Compound & Case & Method & Remark & Formation energy relative to 0.5 perovskite SrTiO3 + 0.5 perovskite BaZrO3 [meV per formula unit] \\
\hline
(110) superlattice composed of the perovskites SrTiO3 and BaZrO3 & repeating sequence of 2 then 2 cation planes, unstressed cell & HSE06 on r²SCAN+rVV10 geometries & not checked against measurements & 126.6 \\